Calculated properties

We ran PBE on ordered Rb0.5Li0.5S (P3m1, No. 156) and found that its calculated density is 2.357 g/cm3, its mean nearest-neighbour distance is 2.618 Å, its unit-cell edge length a is 4.668 Å, its unit-cell parameter c is 23.38 Å and its mean distance between the rubidium site and the 6 closest atoms is 3.261 Å.